DFT results

the Σ33 (225)[1-10] symmetric tilt grain boundary in CsCl-type RuAl was studied in LAK + Landauer transport (remark: the same calculation in r2SCAN missed its lab check on pure metals' clean boundaries; a lower structure may exist), where its specific resistance equals 2.10 fΩ m², its mean electron reflection probability equals 73.8 % and its Landauer conductance per area equals 0.3510 ×10¹⁵ S/m².